| formula | case | functional | remark | result |
|---|---|---|---|---|
| a shorted capacitor of wurtzite Zn0.67Mg0.33O (0001) between C-ended TiC(111) electrodes | 8 cation planes thick, ordered alloy with zigzag chains of the rarer cation, rock-salt TiC strained to fit the film, single domain, planes counted from the interface that the polarization points away from | r²SCAN+rVV10 | not checked against measurements; the electrode is strained by up to 6.1%; an electrode reconstructed; an interface reacted | out-of-plane polar displacement of cations relative to anions in cation layer 7 0.62 Å; out-of-plane polar displacement of cations relative to anions in cation layer 8 -1.13 Å |
| a shorted capacitor of tetragonal (P4mm) PbZr0.5Ti0.5O3 (001) between Ru(0001) electrodes | 11 cation planes thick, ending in PbO, ordered alloy, hcp Ru strained to fit the film, single domain, planes counted from the interface that the polarization points away from | r²SCAN+rVV10 | not checked against measurements; an interface reacted | out-of-plane polar displacement of cations relative to anions in cation layer 7 0.54 Å; out-of-plane polar displacement of cations relative to anions in cation layer 8 0.39 Å; out-of-plane polar displacement of cations relative to anions in cation layer 9 0.53 Å; out-of-plane polar displacement of cations relative to anions in cation layer 10 0.40 Å; out-of-plane polar displacement of cations relative to anions in cation layer 11 0.66 Å |